DFT results

A-type La2O3, Ge_La-N_O, charge +2, on the O site with 4 La at 2.37 to 2.45 Å by r²SCAN (remark: such values missed their lab check, which had only other elements) -> initial-state chemical shift of the lanthanum 3d binding energy for one atom 2.9 Å from the centre of the defect, referenced to the perfect lattice 0.28 eV, initial-state chemical shift of the lanthanum 3d binding energy for one atom 3.2 Å from the centre of the defect, referenced to the perfect lattice 0.25 eV, initial-state chemical shift of the lanthanum 3d binding energy for one atom 3.3 Å from the centre of the defect, referenced to the perfect lattice 0.07 eV, initial-state chemical shift of the lanthanum 3d binding energy for one atom 3.4 Å from the centre of the defect, referenced to the perfect lattice 0.11 eV, initial-state chemical shift of the lanthanum 3d binding energy for one atom 3.9 Å from the centre of the defect, referenced to the perfect lattice 0.46 eV, initial-state chemical shift of the lanthanum 3d binding energy for one atom 4.2 Å from the centre of the defect, referenced to the perfect lattice 0.34 eV